Computed values

GGA-PBEsol gives Cu12AlZnBi2 (P-6m2) a theoretical Eg of 0.00 eV.
PET-OMAD-S+D3(BJ) (machine-learned potential) predicts that Si2GeN4 (P21/m) (+2% uniaxial strain along [010]) has a strain energy Es of 5.716 meV atom⁻¹ and a uniaxial stress σ (positive in tension) of 8.278 GPa.
PBE0 gives Cs2TiCl6 (Fm-3m) (at 1.5 GPa) a theoretical Eg^dir of 4.352 eV.
PBE+D3(BJ) predicts that WMoN2I2 (P-6m2, no. 187) (under an applied pressure of 5 GPa) has an electronic density of states near the Fermi level (within about 0.2 eV) of 0.385 states/eV per atom.